Sr2PtZn (space group Amm2), (010) surface, 8.9 Å film
functional: r2SCAN meta-GGA
surface energy: 0.64 J/m2

NiAs-type TiSe (space group P6$_{3}$/mmc), Ti-site Cr, substituted fraction x = 1/18
functional: r²SCAN+rVV10
remark: doubtful: the cells may be in different spin or electronic states, so their differences needn't come from the stated change
density of states within about 0.4 eV of the Fermi level: 0.665 states/eV per atom

Np$_{2}$Rh$_{2}$In (space group P4/mbm)
functional: r2SCAN meta-GGA
magnetic moment: 1.50 μB/atom

Mg$_{4}$Sc$_{3}$TiRh$_{4}$Pt$_{4}$ (space group P$\bar{4}$2m)
functional: DFT (PBEsol)
formation energy: -0.88 eV/atom

Pt$_{5}$NiAl$_{9}$ (space group P3m1), neutral Al-site vacancy (site 1 of 9), supercell of 45 atoms
functional: HSE06 hybrid DFT
density of states within about 0.4 eV of the Fermi level: 0.200 states/eV per atom

Ca$_{2}$ScCu$_{9}$ (100) surface (space group C2/m), 12.2 Å thin film
functional: DFT (PBEsol)
density of states within about 0.2 eV of the Fermi level: 0.491 states/eV per atom

wurtz-stannite Cu$_{2}$ZnSiS$_{4}$, Cu-site Ga, x_Ga = 25%
functional: HSE06 hybrid DFT
lattice constant a: 7.295 Å
lattice constant b: 6.814 Å
lattice constant c: 6.219 Å
mean distance from the doped site to its 4 nearest neighbours: 2.709 Å
change in volume per atom: 5.054 %

Pb5CdS6 (space group P-3m1), neutral S vacancy (site 2 of 3), 36-atom cell
functional: B3LYP
calculated widest gap near the Fermi level: 1.136 eV
calculated gap between filled and empty levels: 1.136 eV

Y$_{3}$Fe$_{4}$Ga$_{4}$ (001) surface (space group I$\bar{4}$3m), 7.3 Å thin film
functional: PBEsol+DMFT
largest lasting moment of a d shell in the paramagnet: 1.278 μB
largest instantaneous moment of a d shell: 2.118 μB
mass enhancement of the quasiparticles: 2.010

Ag$_{8}$Sb (100) surface (space group I4/mmm), 17.4 Å thin film
functional: SG4
density of states within about 0.2 eV of the Fermi level: 0.324 states/eV per atom

ScPdCu (space group Cmcm), neutral Pd-on-Cu antisite, 36-atom cell, from the pure elements
functional: r2SCAN meta-GGA
formation energy: -0.78 eV

MnBiS$_{2}$Cl (010) surface (space group Pnma), 3.8 Å thin film
functional: DFT-LDA
remark: not the ground state
electron affinity: 4.51 eV

γ-TeO$_{2}$, O-site P (next to 1 Te), substituted fraction x = 1/16
functional: SevenNet-0+D3(BJ) (machine-learned potential)
remark: doubtful: it relaxed to a cell whose proportions differ from the given one's by over 8%
substitution energy: 3.56 eV

Cu$_{6}$ZnO$_{8}$ (space group I4/mmm)
functional: HSE06 hybrid DFT
density of states within about 0.4 eV of the Fermi level: 0.354 states/eV per atom

BiGa$_{2}$AlN$_{4}$ (space group Ama2)
functional: DFT (PBEsol)
onset of strong absorption (10 per μm): 1.639 eV
reflectance at 589 nm: 28.46 %
refractive index at 589 nm: 2.587
extinction coefficient at 589 nm: 1.264
refractive index at 193 nm: 1.830
extinction coefficient at 193 nm: 1.616

Ru$_{6}$Pt (space group R$\bar{3}$m)
functional: DFT (PBEsol)
lowest optical phonon at the zone centre (negative if imaginary): 67.35 cm⁻¹